Calculated properties

- Li2LaGaS4 in I-42m: hybrid DFT (HSE06) magnetization M 0.0 μB/atom
- AcPtInSn2 in P4/nmm: DFT (r2SCAN) magnetization M 0.0 μB/atom
- cadmium aluminum selenide (CdAl2Se4) in I-42m: HSE06+D3 magnetization M 0.0 μB/atom
- MnBrCl in Pmmn: r²SCAN+rVV10 magnetization M 0.0 μB/atom
- ScGaCO in R3m: HSE06+D3 magnetization M 0.0 μB/atom
- potassium lutetium sulfide (KLuS2) in R-3m: r²SCAN+rVV10 magnetization M 0.0 μB/atom
- Sr3GaN3 in P6_3/m: DFT (r2SCAN) magnetization M 0.0 μB/atom
- InGeI3 in Pna2_1: r²SCAN+rVV10 magnetization M 0.0 μB/atom
- ScGaO3 in R-3: DFT (r2SCAN) magnetization M 0.0 μB/atom
- Pd4PtSnP in P4/mmm: DFT (r2SCAN) magnetization M 0.0 μB/atom
- cristobalite-like germanium(IV) selenide in I-42d: r²SCAN+rVV10 magnetization M 0.0 μB/atom
- Na4V2O7 in C2: DFT (r2SCAN) magnetization M 0.0 μB/atom
- K2NiF6 in Fm-3m: DFT (r2SCAN) magnetization M 0.0 μB/atom
- LaDyRu2Si2 in P4/nmm: DFT (r2SCAN) (remark: 4f moments left out) magnetization M 0.0 μB/atom
- MgIr3 in I4/mmm: DFT (r2SCAN) magnetization M 0.0 μB/atom
- BaPbTi2O6 in P4mm: DFT (r2SCAN) magnetization M 0.0 μB/atom
- Ba2Rh3Ir in R-3m: DFT (r2SCAN) magnetization M 0.2 μB/atom
- YPtP in P-6m2: DFT (r2SCAN) magnetization M 0.0 μB/atom
- Ca2Zr3N4 in R-3m: DFT (r2SCAN) magnetization M 0.0 μB/atom
- Ta5Ga3 in I4/mcm: DFT (r2SCAN) magnetization M 0.0 μB/atom
- CoBe3Al2 in R-3m: DFT (r2SCAN) magnetization M 0.0 μB/atom
- TaRu3C in Pm-3m: DFT (r2SCAN) magnetization M 0.0 μB/atom
- Co2NiGa3 in P-3m1: DFT (PBE) magnetization M 0.2 μB/atom
- Al3BAs4O16 in I-4: DFT (r2SCAN) magnetization M 0.0 μB/atom
- Ba(BrO3)2·H2O in C2/c: DFT (r2SCAN) magnetization M 0.0 μB/atom
- AuCu3-type LuGa3: DFT (PBE) magnetization M 0.0 μB/atom
- SrGa4 in I4/mmm: DFT (r2SCAN) magnetization M 0.0 μB/atom
- HfTeSe in P3m1: optB86b-vdW magnetization M 0.0 μB/atom
- TaOF2 in Cmmm: HSE06+D3 magnetization M 0.0 μB/atom
- Na4BaO3 in C2/m: DFT (r2SCAN) magnetization M 0.0 μB/atom
- Os3IrB4 in Amm2: DFT (r2SCAN) magnetization M 0.0 μB/atom
- Li5AgO3 in P2_1/m: DFT (r2SCAN) magnetization M 0.0 μB/atom